Computed values

## Hg3In4Cl4 [Amm2]
hybrid DFT (HSE06) results
calculated band gap: 0.9 eV

## YTi(PO4)2 [C2]
hybrid DFT (HSE06) results
calculated band gap: 3.3 eV

## AlTaVO6 [P4_2nm]
r²SCAN+U results
calculated band gap: 1.5 eV

## Hg3GeSe2F6 [P-3m1]
hybrid DFT (HSE06) results
calculated band gap: 3.8 eV

## Li5FeBr8 [Cmmm]
hybrid DFT (HSE06) results
calculated band gap: 2.6 eV

## MgFe2O4 [Fd-3m]
hybrid DFT (HSE06) results
calculated band gap: 2.9 eV

## Rb3Tm2PuS6 [C2/m]
hybrid DFT (HSE06) results
remark: 4f levels left out
calculated band gap: 2.5 eV

## Y2Co2GeC [Immm]
DFT (r2SCAN) results
calculated band gap: 0.0 eV

## LaHgO2Cl [P2_1/m]
hybrid DFT (HSE06) results
calculated band gap: 4.2 eV

## LiBiUS4 [Imma]
hybrid DFT (HSE06) results
calculated band gap: 2.4 eV

## CuBeCr4Se8 [F-43m]
hybrid DFT (HSE06) results
calculated band gap: 0.0 eV

## K2PuI4Br2 [C2/m]
r²SCAN+rVV10 results
calculated band gap: 0.7 eV